Computed values

1. SnNbS2(10-11) (P6_3/mmc, No. 194), outermost layer Sn, subsurface S: r2SCAN vacuum work function 4.28 eV